compound  functional  remark  longest Mo-Cl bond length within the adsorbate [Å]
adsorbed Mo(CH3)Cl3 on Mo(111)  rev-vdW-DF2  some starts fell apart, so it may be short-lived  2.75